When O3PbZn2 (space group Immm) is calculated with HSEsol, the bulk modulus is 148 GPa. We ran PBEsol on LaKSeTe (space group R3m) and found that its bulk modulus is 30 GPa. When La3Pt4Sc (space group P4/mmm) (using the Ca3ScPt4 cell parameters) is calculated with PBEsol, the bulk modulus is 164 GPa. Experiment gives Rh (Fm-3m) a bulk modulus of 270.4 GPa (300 K). When Rh is calculated with PBEsol, the bulk modulus is 297 GPa. When In2BiSb (space group P-4m2) is calculated with r2SCAN, the bulk modulus is 40 GPa. We ran PET-OMat-S (machine-learned potential) on Ag3Pd4Ta2 (space group C2/m) and found that its bulk modulus is 167 GPa. We ran PBEsol on Bi2NbSi2Zr (space group P4mm) and found that its bulk modulus is 115 GPa. We ran EAM (force field) on Au3Ti (space group Pm-3m) and found that its bulk modulus is 142 GPa. When H6RhY (space group R-3m) is calculated with PBEsol, the bulk modulus is 84 GPa. We ran EAM (force field) on Ag3Au2 (space group R-3m) and found that its bulk modulus is 122 GPa. We ran SevenNet-0 (machine-learned potential) on C4Hf5N (space group R-3m) and found that its bulk modulus is 253 GPa. We ran MACE-MPA-0 (machine-learned potential) on Al6IrNiTi4 (space group Imm2) and found that its bulk modulus is 141 GPa.